{"formula": "Ce2PtIn8", "sg": "No. 123", "xc": "r²SCAN", "ΔH_f [eV per atom]": -0.59}